{"compound": "BN", "space_group": "F-43m, no. 216", "system": "cobalt-for-boron substitution (CoB), neutral, 2 unpaired electrons, 1e20 defects/cm³", "method": "PBEsol (partly with r2SCAN force constants) + T-matrix and Boltzmann transport", "remark": "the same calculation in r2SCAN missed its lab check; leaves out scattering by the defect's spin or reorientation; rough, as its electronic state depends on the k-points; the force constants are rough; sensitive to a small gap between the defect's levels", "mean phonon-defect scattering rate τ⁻¹ at a frequency of 3 THz [ns⁻¹]": 1.1, "mean phonon-defect scattering rate τ⁻¹ at a frequency of 4 THz [ns⁻¹]": 6.3, "mean phonon-defect scattering rate τ⁻¹ at a frequency of 6 THz [ns⁻¹]": 320, "mean phonon-defect scattering rate τ⁻¹ at a frequency of 8 THz [ns⁻¹]": 200, "mean phonon-defect scattering rate τ⁻¹ at a frequency of 12 THz [ns⁻¹]": 110, "mean phonon-defect scattering rate τ⁻¹ at a frequency of 16 THz [ns⁻¹]": 130}
{"compound": "zinc-blende InP", "system": "interstitial platinum (Pt_i), neutral, 1e20 defects/cm³", "method": "PBEsol (partly with r2SCAN force constants) + T-matrix and Boltzmann transport", "remark": "the same calculation in r2SCAN missed its lab check; from a small supercell, whose images affect the defect strongly; rough, as an atom is too loosely held to be harmonic", "mean phonon-defect scattering rate τ⁻¹ at a frequency of 0.5 THz [ns⁻¹]": 3.9, "mean phonon-defect scattering rate τ⁻¹ at a frequency of 1 THz [ns⁻¹]": 33, "mean phonon-defect scattering rate τ⁻¹ at a frequency of 1.5 THz [ns⁻¹]": 76, "mean phonon-defect scattering rate τ⁻¹ at a frequency of 2 THz [ns⁻¹]": 86, "mean phonon-defect scattering rate τ⁻¹ at a frequency of 3 THz [ns⁻¹]": 74}
{"compound": "ZnInGaO4", "space_group": "R3m, no. 160", "system": "phosphorus-for-oxygen substitution (PO), ordered model, (3 Ga + 1 Zn)-coordinated O site, charge -1, no free-carrier scattering, 1e20 defects/cm³", "method": "r2SCAN + T-matrix and Boltzmann transport", "remark": "this method missed its lab check on dopants that give free carriers; the defect's scattering is probably a little low; the real, disordered material conducts heat much less well", "mean phonon-defect scattering rate τ⁻¹ at a frequency of 0.5 THz [ns⁻¹]": 0.12, "mean phonon-defect scattering rate τ⁻¹ at a frequency of 1 THz [ns⁻¹]": 2.6}
{"compound": "wurtzite BeO", "system": "gallium-for-beryllium substitution (GaBe), charge -1, no free-carrier scattering, 1e20 defects/cm³", "method": "HSE06 (partly with r2SCAN force constants) + T-matrix and Boltzmann transport", "remark": "the same calculation in r2SCAN missed its lab check on dopants that give free carriers; the defect's scattering is probably a little low", "mean phonon-defect scattering rate τ⁻¹ at a frequency of 3 THz [ns⁻¹]": 290, "mean phonon-defect scattering rate τ⁻¹ at a frequency of 4 THz [ns⁻¹]": 96, "mean phonon-defect scattering rate τ⁻¹ at a frequency of 6 THz [ns⁻¹]": 120, "mean phonon-defect scattering rate τ⁻¹ at a frequency of 8 THz [ns⁻¹]": 180, "mean phonon-defect scattering rate τ⁻¹ at a frequency of 12 THz [ns⁻¹]": 180, "mean phonon-defect scattering rate τ⁻¹ at a frequency of 16 THz [ns⁻¹]": 210}